Simulation summary

We ran DFT (r2SCAN) on cubic La4O3N (310) [Pm-3m] and found that its surface energy per unit area is 1.10 J/m².